DFT results

VP₄ (vanadium tetraphosphide) in C2/c | r²SCAN | formation energy: -0.45 eV per atom